| Crystal | Space group | Case | Theory | Remark | Result |
|---|---|---|---|---|---|
| 3C-SiC | - | O_C center, M_tot = 0 μ_B at q = +2, M_tot = 1 μ_B at q = +1 | r2SCAN | - | mass-weighted displacement ΔQ between the charge states (+2/+1) 0.20 amu^½ Å; largest displacement of an atom between the charge states (+2/+1) 0.01 Å |
| Si | - | Ge_Si–Cu_i complex, M_tot = 0 μ_B at q = +1, M_tot = 1 μ_B at q = 0 | HSE06 | depends on the cell's size | mass-weighted displacement ΔQ between the charge states (+1/0) 0.24 amu^½ Å; largest displacement of an atom between the charge states (+1/0) 0.01 Å |
| alpha-Al2O3 | R-3c, no. 167 | Cl_O center, M_tot = 1 μ_B at q = 0, M_tot = 0 μ_B at q = -1 | r2SCAN | one charge is never the lowest (negative U) | mass-weighted displacement ΔQ between the charge states (0/-1) 1.79 amu^½ Å; largest displacement of an atom between the charge states (0/-1) 0.18 Å |
| β-Si3N4 | - | Ge_Si–P_Si complex, μ_tot(q = -1) = 0 μB, μ_tot(q = -2) = 1 μB, q = -2 in a metastable atomic configuration | r2SCAN | it has rearranged away from the named sites; one charge is never the lowest (negative U) | mass-weighted displacement ΔQ between the charge states (-1/-2) 2.74 amu^½ Å; largest displacement of an atom between the charge states (-1/-2) 0.36 Å |